DFT results

We ran r²SCAN on r²SCAN+rVV10 geometries on a free-standing (001) film of 6 cation layers cut from tetragonal (P42/nmc) HfO2 (indexed on a 3.6 × 3.6 × 5.2 Å cell, with 1 HF taken up on each face per 25 Å² cell) (remark: not checked against measurements) and found that its energy of the crystal that it was cut from relative to the bulk monoclinic (P21/c) phase is 147.5 meV per cation. When the gas-phase reaction Zr(CH2Ph)(NMe2)3 → Zr(NMe2)3 + CH2Ph is calculated with ωB97M(2)//PBE0-D3(BJ) (remark: not checked against measurements), the bond dissociation enthalpy at 298 K is 284.4 kJ/mol.